First-principles data

Within r2SCAN+rVV10, a CuAl$_{2}$(211) (I4/mcm)/LaP(100) (Fm$\bar{3}$m) junction (remark: this method failed a lab check: work of separation) is found to have an interfacial work of separation of 1.51 J/m2.
BeSe(110) (F$\bar{4}$3m) grown on CuInSe$_{2}$(101) (I$\bar{4}$2d) was studied in r2SCAN+rVV10 with HSE06 band edges, where its valence band discontinuity ΔE$_{v}$ (positive if higher in BeSe) equals -0.730 eV and its conduction band discontinuity ΔE$_{c}$ (positive if higher in BeSe) equals 1.86 eV.
SrZrO$_{3}$(010) (Pnma) grown on BaMg$_{2}$Sb$_{2}$(0001) (P$\bar{3}$m1) was studied in r2SCAN+rVV10 with HSE06 band edges, where its valence band discontinuity ΔE$_{v}$ (positive if higher in SrZrO$_{3}$) equals -3.70 eV and its conduction band discontinuity ΔE$_{c}$ (positive if higher in SrZrO$_{3}$) equals 0.441 eV.
the interface of Si$_{0.65625}$Ge$_{0.28125}$Sn$_{0.0625}$ with Ge, pseudomorphic on Ge(001) was studied in HSE06 + SOC, where its conduction band discontinuity ΔE$_{c}$ (positive if higher in Ge) equals 0.392 eV, its valence band discontinuity ΔE$_{v}$ (positive if higher in Si$_{0.65625}$Ge$_{0.28125}$Sn$_{0.0625}$) equals -0.364 eV, its calculated bandgap of Si$_{0.65625}$Ge$_{0.28125}$Sn$_{0.0625}$ equals 0.688 eV and its calculated bandgap of Ge equals 0.716 eV.
P42/mnm SnO2(100) on R-3m TlBiS2(10-11) was studied in r2SCAN+rVV10, where its interfacial work of separation equals 0.518 J/m2, its shortest interatomic distance across the interface equals 2.57 Å and its interface dipole Δ equals 1.72 eV.
HfPd2Al5 (space group I4/mmm) was studied in r2SCAN, where its volume per atom equals 15.6 Å^3/atom.
Within r2SCAN+rVV10 with HSE06 band edges, 1L-W$_{0.25}$Mo$_{0.75}$Se$_{2}$/1L-HfSSe is found to have a conduction band discontinuity ΔE$_{c}$ (positive if higher in W0.25Mo0.75Se2) of 1.00 eV.
the interface of Al$_{0.375}$In$_{0.625}$As with Ga$_{0.375}$In$_{0.625}$As, pseudomorphic on InP(110) was studied in HSE06 + SOC, where its conduction band discontinuity ΔE$_{c}$ (positive if higher in Ga0.375In0.625As) equals -0.416 eV, its valence band discontinuity ΔE$_{v}$ (positive if higher in Al0.375In0.625As) equals -0.193 eV, its calculated bandgap of Al0.375In0.625As equals 1.16 eV and its calculated bandgap of Ga0.375In0.625As equals 0.553 eV.